DFT results

aluminum silicon oxide glass (Si/(Al+Si) = 0.09) by r²SCAN+rVV10 (remark: a learned potential made the glass) => harmonic heat capacity (100 K) 0.218 J/(g K), harmonic heat capacity (150 K) 0.391 J/(g K), harmonic heat capacity (200 K) 0.546 J/(g K), harmonic heat capacity (250 K) 0.675 J/(g K), harmonic heat capacity (300 K) 0.778 J/(g K), harmonic heat capacity (400 K) 0.922 J/(g K)
amorphous Si95Y5 oxynitride with 70% N by r²SCAN+rVV10 (remark: a learned potential made the glass) => harmonic heat capacity (500 K) 0.910 J/(g K), harmonic heat capacity (600 K) 0.975 J/(g K)
silicon phosphorus oxide glass (P/(Si+P) = 0.15) by r²SCAN+rVV10 (remark: a learned potential made the glass; the cells have voids) => harmonic heat capacity (500 K) 0.965 J/(g K), harmonic heat capacity (600 K) 1.03 J/(g K)
TaSiTiO$_x$ glass (Ta:Si:Ti = 51:26:23) by r²SCAN+rVV10 (remark: a learned potential made the glass) => harmonic heat capacity (100 K) 0.156 J/(g K), harmonic heat capacity (150 K) 0.235 J/(g K), harmonic heat capacity (200 K) 0.298 J/(g K), harmonic heat capacity (250 K) 0.347 J/(g K), harmonic heat capacity (300 K) 0.385 J/(g K), harmonic heat capacity (400 K) 0.438 J/(g K)
Ge–As–Sb–Te glass (41 at.% Ge, 20 at.% As, 8 at.% Sb and 31 at.% Te) by r²SCAN+rVV10 (remark: a learned potential made the glass) => harmonic heat capacity (100 K) 0.194 J/(g K), harmonic heat capacity (150 K) 0.227 J/(g K), harmonic heat capacity (200 K) 0.242 J/(g K), harmonic heat capacity (250 K) 0.250 J/(g K), harmonic heat capacity (300 K) 0.254 J/(g K), harmonic heat capacity (400 K) 0.259 J/(g K)
Si-Y-Al-O-N glass (cation ratio Si:Y:Al = 49:30:21, N/(N+O) = 0.18) by r²SCAN+rVV10 (remark: a learned potential made the glass) => harmonic heat capacity (500 K) 0.754 J/(g K), harmonic heat capacity (600 K) 0.795 J/(g K)
SiMgGeO$_x$ glass (Si:Mg:Ge = 66:20:14) by r²SCAN+rVV10 (remark: a learned potential made the glass; the cells have voids) => harmonic heat capacity (500 K) 0.902 J/(g K), harmonic heat capacity (600 K) 0.955 J/(g K)
Si:H glass (21 at.% H, ρ = 2.191 g/cm³) by r²SCAN+rVV10 (remark: a learned potential made the glass) => harmonic heat capacity (100 K) 0.307 J/(g K), harmonic heat capacity (150 K) 0.478 J/(g K), harmonic heat capacity (200 K) 0.616 J/(g K), harmonic heat capacity (250 K) 0.717 J/(g K), harmonic heat capacity (300 K) 0.790 J/(g K), harmonic heat capacity (400 K) 0.882 J/(g K)
Si-Y-Al-O-N glass (cation ratio Si:Y:Al = 72:21:7, N/(N+O) = 0.5) by r²SCAN+rVV10 (remark: a learned potential made the glass) => harmonic heat capacity (100 K) 0.194 J/(g K), harmonic heat capacity (150 K) 0.322 J/(g K), harmonic heat capacity (200 K) 0.432 J/(g K), harmonic heat capacity (250 K) 0.526 J/(g K), harmonic heat capacity (300 K) 0.602 J/(g K), harmonic heat capacity (400 K) 0.716 J/(g K)
non-crystalline Co–P (81 at.% Co and 19 at.% P) by DFT (r2SCAN) (remark: a learned potential made the glass; some cells are partly ordered) => harmonic heat capacity (100 K) 0.236 J/(g K), harmonic heat capacity (150 K) 0.326 J/(g K), harmonic heat capacity (200 K) 0.375 J/(g K), harmonic heat capacity (250 K) 0.403 J/(g K), harmonic heat capacity (300 K) 0.420 J/(g K), harmonic heat capacity (400 K) 0.439 J/(g K)
amorphous Zr63Si29Hf8 oxide by r²SCAN+rVV10 (remark: a learned potential made the glass) => harmonic heat capacity (100 K) 0.178 J/(g K), harmonic heat capacity (150 K) 0.281 J/(g K), harmonic heat capacity (200 K) 0.362 J/(g K), harmonic heat capacity (250 K) 0.425 J/(g K), harmonic heat capacity (300 K) 0.473 J/(g K), harmonic heat capacity (400 K) 0.538 J/(g K)
Ta–Zr–N glass (61 at.% Ta, 26 at.% Zr and 13 at.% N) by DFT (r2SCAN) (remark: a learned potential made the glass; some cells are partly ordered) => harmonic heat capacity (500 K) 0.178 J/(g K), harmonic heat capacity (600 K) 0.179 J/(g K)
Ga-In-Sn-O glass (cation ratio Ga:In:Sn = 46:35:19) by r²SCAN+rVV10 (remark: a learned potential made the glass) => harmonic heat capacity (100 K) 0.176 J/(g K), harmonic heat capacity (150 K) 0.259 J/(g K), harmonic heat capacity (200 K) 0.324 J/(g K), harmonic heat capacity (250 K) 0.373 J/(g K), harmonic heat capacity (300 K) 0.409 J/(g K), harmonic heat capacity (400 K) 0.455 J/(g K)
ZnGeWO$_x$ glass (Zn:Ge:W = 52:28:20) by r²SCAN+rVV10 (remark: a learned potential made the glass) => harmonic heat capacity (100 K) 0.200 J/(g K), harmonic heat capacity (150 K) 0.281 J/(g K), harmonic heat capacity (200 K) 0.342 J/(g K), harmonic heat capacity (250 K) 0.388 J/(g K), harmonic heat capacity (300 K) 0.423 J/(g K), harmonic heat capacity (400 K) 0.471 J/(g K)
amorphous Si87Mg13 oxide by r²SCAN+rVV10 (remark: a learned potential made the glass; the cells have voids) => harmonic heat capacity (500 K) 0.981 J/(g K), harmonic heat capacity (600 K) 1.05 J/(g K)
TaNbZrHfO$_x$ glass (Ta:Nb:Zr:Hf = 54:21:15:10) by r²SCAN+rVV10 (remark: a learned potential made the glass) => harmonic heat capacity (500 K) 0.397 J/(g K), harmonic heat capacity (600 K) 0.411 J/(g K)